{"formula": "amorphous HfO2 bearing 6.7 fluorine atoms per square nanometer", "case": "Si atom (bonded to 4 F, and to O of the surface) of intact adsorbed SiF4, coverage 0.84 per nm²", "xc": "r²SCAN ΔSCF on r²SCAN+rVV10 geometries", "remark": "not checked against measurements; one small patch, and a learned potential made the glass; the surface is metastable, as it has a lower form; a bond of the surface opens", "Si 2p3/2 binding energy shift relative to Si bonded to 4 F in gas-phase SiF4 [eV]": -2.40, "Si 2p3/2 BE shift, initial-state part (reference: Si bonded to 4 F in gas-phase SiF4) [eV]": -0.33, "final-state component ΔE_final of the Si 2p3/2 shift from Si bonded to 4 F in SiF4 gas [eV]": -2.07}